Compound; Case; Method; Remark; log10 of the uptake selectivity for Ru(0001) over HfO2 (ratio of rates) at 150 °C; log10 of the uptake selectivity for Ru(0001) over HfO2 (ratio of rates) at 250 °C; log10 of the uptake selectivity for Ru(0001) over HfO2 (ratio of rates) at 350 °C
clean (0001) surface of ruthenium in comparison with amorphous HfO2 bearing 6.7 OH per square nanometer; initial uptake of HfCl4 with no inhibitor, precursor pressure at the surface 10 Pa; transition-state theory on r2SCAN+rVV10 (no better than guessing on published processes); "this method missed its lab check on sticking probabilities; first steps on ideal surfaces, not a film's selectivity; one patch of a glass that a learned potential made; this approach missed its lab check on selectivity; uptake on HfO2 may be too high; uptake on Ru(0001) may be too high"; 0.0; 0.0; 0.0